{"compound": "CsPbBr₃ (cesium lead bromide)", "space_group": "I4/mcm", "system": "(100) slab, 12.2 Å film", "method": "PBEsol", "electron affinity χ [eV]": 3.64}
{"compound": "ZnMg₃Se₂S₂", "space_group": "Cmmm", "method": "PBEsol", "volume [Å³/atom]": 18.5}
{"compound": "ordered Hf₀.₈₇₅Zr₀.₁₂₅C", "space_group": "P4/mmm", "system": "point defect Nᵢ×, 32-atom cell", "method": "revPBE", "average DOS within approximately ±0.4 eV of the Fermi level [states/eV per atom]": 0.203}
{"compound": "MoSeTe", "space_group": "Pm", "system": "2D slab, 1 layer", "method": "PBE+D3(BJ)", "IP [eV]": 4.96}
{"compound": "BiRbK₂", "space_group": "Fm-3m", "method": "PBE+D3", "remark": "doubtful: the cell and its end members may not have kept one structure", "formation energy referenced to the Fm-3m phases of Rb₃Bi and K₃Bi [meV atom⁻¹]": -22.13}
{"compound": "Sc2InN3", "space_group": "P-3m1", "system": "(10-10) surface, 11.3 Å film", "method": "PBE", "IP [eV]": 3.72}
{"compound": "ordered Cd₀.₂₅Zn₀.₇₅O", "space_group": "P3m1", "system": "point defect Zn_Cd×, 32-atom cell, from the pure elements", "method": "PBE", "defect formation enthalpy ΔHf [eV]": -1.08}
{"compound": "AuSn2Sb2", "space_group": "Aea2", "system": "(100) surface, 9.9 Å film", "method": "PBEsol", "average DOS within approximately ±0.2 eV of the Fermi level [states/eV per atom]": 0.348}
{"compound": "ordered W₀.₅Mo₀.₅S₂", "space_group": "P-6m2", "system": "point defect Sc_W, 1 in 4", "method": "PBEsol", "remark": "doubtful: it includes the strain energy of another functional's geometry", "substitution energy E_sub [eV]": 0.56}
{"compound": "TiN", "space_group": "Immm", "system": "neutral N vacancy, under +1% of biaxial strain in the (110) plane, 32-atom cell, N-rich", "method": "PBEsol", "defect formation enthalpy ΔHf [eV]": 2.92}
{"compound": "InGa5Te5Se", "space_group": "Cm", "method": "HSE06@PBE", "computed min. direct gap [eV]": 0.998}
{"compound": "AlCuTi₂", "space_group": "Cmmm", "method": "EAM (force field)", "compression modulus [GPa]": 102}